Task: estimate the r2SCAN molecular dynamics result for a primary knock-on indium atom in ordered In0.5Ga0.5As (CuAu-type ordered zincblende, As_4 first-neighbour shell, 144 atoms, T = 0 K, direction about 3° from [111] and 2° to the closest bond, passing 0.1 Å from the As atom 2.6 Å ahead, one MD run with a 10.9 eV recoil).
Answer: number of As lattice sites left unoccupied 1, number of Ga lattice sites left unoccupied 0.00, number of In lattice sites left unoccupied 0.00, final N_int + N_off-site + N_antisite 2, number of same-species replacements 0.00 and final PKA displacement 0.7 angstrom